DFT results

GFN1-xTB (tight binding) predicts that AlGa<sub>2</sub>As<sub>3</sub> in Imm2, orthorhombic (+2% (001) biaxial strain, out-of-plane dimension fixed) has a strain-induced change in total energy of 6.953 meV per atom and an average in-plane stress (tensile positive) of 2.293 GPa.

DFT (PBE) gives ordered InGa0.5Al0.5O3 in R3 (under uniaxial strain of +2% in the [0001] direction) a strain-induced change in total energy of 2.533 meV per atom and a uniaxial stress (+ tensile, − compressive) of 3.983 GPa.

PBE+D4 predicts that In5P4As in Imm2 (-1.5% uniaxial strain along [010]) has a strain-induced change in total energy of 1.611 meV per atom and a uniaxial stress (+ tensile, − compressive) of -1.273 GPa.

EAM (force field) predicts that AuPd<sub>6</sub>Fe in P4/mmm, tetragonal (+1% (110) biaxial strain) has a strain-induced change in total energy of 2.250 meV per atom and an average in-plane stress (tensile positive) of 2.444 GPa.